Simulation summary

* α-cristobalite SiO2(101) surface with 4.9 single silanol groups per nm², band of the torsion of NH2 bonded to Mo (mixed with the skeletal bend at Mo bonded to two Cl, N and two O; wag of NH2 bonded to Mo; one mode per cell) at the reacting site after the step O-MoOCl3* + NH3 → O-MoOCl2(NH2)* + HCl (earlier: MoOCl4 binds at O-H and loses Cl as HCl), 1.6 nm² per periodic cell: PBEsol (remark: not checked against measurements; the product may have lower forms; less sure, as it couples to atoms that were held) infrared intensity (per cell, field normal to the surface) 27 km/mol